{"compound": "MoSi2-type OsAl2", "system": "(110) plane strained biaxially by +1%, remaining dimensions unchanged", "method": "LDA", "strain-induced change in total energy [meV per atom]": 4.222, "mean in-plane stress (negative in compression) [GPa]": 4.914}
{"compound": "cesium silver antimony chloride double perovskite", "system": "(111) in-plane biaxial strain of +2.4%", "method": "CHGNet 0.3.0 (machine-learned potential)", "strain-induced change in total energy [meV per atom]": 2.155, "mean in-plane stress (negative in compression) [GPa]": 0.445}
{"compound": "antifluorite lithium selenide", "system": "uniaxially strained by +0.8% along [001]", "method": "PET-OMAD-S (machine-learned potential)", "strain-induced change in total energy [meV per atom]": 0.196, "tension-positive uniaxial stress [GPa]": 0.447}
{"compound": "CuAu-ordered Ga2PAs", "space_group": "P-4m2", "system": "-3% biaxial strain in the (001) plane", "method": "PBE+D3", "remark": "doubtful", "strain-induced change in total energy [meV per atom]": 15.49, "mean in-plane stress (negative in compression) [GPa]": -3.971}
{"compound": "rock-salt sodium bromide", "space_group": "Fm-3m", "system": "(111) in-plane biaxial strain of +2%", "method": "PET-MAD-S 1.6 (machine-learned potential)", "strain-induced change in total energy [meV per atom]": 2.546, "mean in-plane stress (negative in compression) [GPa]": 0.757}
{"compound": "half-Heusler ScNiSb", "space_group": "F-43m", "system": "+1.5% biaxial strain in the (001) plane", "method": "PET-OMAD-S+D3(BJ) (machine-learned potential)", "strain-induced change in total energy [meV per atom]": 5.753, "mean in-plane stress (negative in compression) [GPa]": 3.403}
{"compound": "half-Heusler titanium cobalt antimonide", "system": "(001) plane strained biaxially by +2.4%, remaining dimensions unchanged", "method": "PBEsol", "strain-induced change in total energy [meV per atom]": 20.10, "mean in-plane stress (negative in compression) [GPa]": 7.994}
{"compound": "AgAlS2 (silver aluminium sulfide)", "space_group": "P3m1", "system": "+1.5% uniaxial deformation along [0001], cell otherwise fixed", "method": "r2SCAN", "strain-induced change in total energy [meV per atom]": 2.329, "tension-positive uniaxial stress [GPa]": 2.758}
{"compound": "BaCu2Se2", "space_group": "I4/mmm", "system": "(001) in-plane biaxial strain of -0.5%", "method": "PBE", "strain-induced change in total energy [meV per atom]": 0.358, "mean in-plane stress (negative in compression) [GPa]": -0.473}
{"compound": "alpha-GeTe", "space_group": "R3m", "system": "+2% biaxial strain in the (0001) plane, other dimensions held", "method": "PBEsol", "strain-induced change in total energy [meV per atom]": 7.840, "mean in-plane stress (negative in compression) [GPa]": 2.269}
{"compound": "NiSi3P4", "space_group": "I-42m", "system": "-1.5% biaxial strain in the (001) plane", "method": "PET-OMat-S+D3(BJ) (machine-learned potential)", "strain-induced change in total energy [meV per atom]": 3.280, "mean in-plane stress (negative in compression) [GPa]": -2.101}
{"compound": "antifluorite sodium sulphide", "system": "(110) in-plane biaxial strain of -3%", "method": "LDA", "strain-induced change in total energy [meV per atom]": 8.884, "mean in-plane stress (negative in compression) [GPa]": -2.193}
{"compound": "antifluorite lithium telluride", "system": "uniaxially strained by -1.2% along [111]", "method": "PET-MAD-S 1.6 (machine-learned potential)", "strain-induced change in total energy [meV per atom]": 0.443, "tension-positive uniaxial stress [GPa]": -0.563}
{"compound": "hexagonal close-packed yttrium", "system": "(11-20) in-plane biaxial strain of -0.75%", "method": "MEAM (force field)", "strain-induced change in total energy [meV per atom]": 0.977, "mean in-plane stress (negative in compression) [GPa]": -0.631}
{"compound": "wurtzite InN", "space_group": "P63mc", "system": "-2.4% biaxial strain in the (0001) plane", "method": "PBE", "strain-induced change in total energy [meV per atom]": 14.29, "mean in-plane stress (negative in compression) [GPa]": -6.037}
{"compound": "white tin (tin)", "system": "(001) in-plane biaxial strain of +1.6%", "method": "PBEsol", "remark": "doubtful", "strain-induced change in total energy [meV per atom]": 3.106}